Simulation summary

| compound | symmetry | system | theory | remark | average outward movement of the atoms coordinating the defect site [angstrom] | maximum host-atom displacement [angstrom] |
|---|---|---|---|---|---|---|
| GeSi4 | C2/m | Va(Si)⁰ (site 3 of 4), 30-atom cell | GGA-PBE | doubtful: a label or description may not fit the structure that was computed | -0.583 | 2.099 |
| Ge3Si3N8 | Pm | neutral N vacancy (site 4 of 8), 28-atom cell | GGA-PBE | - | -0.018 | 0.034 |
| GeSnSSe | R3m | Va(Ge)⁰, 28-atom cell | GGA-PBEsol | - | 0.121 | 0.201 |
| CoAgAs4 | P21/c | Va(Co)⁰, 24-atom cell | GGA-PBE | - | -0.217 | 1.657 |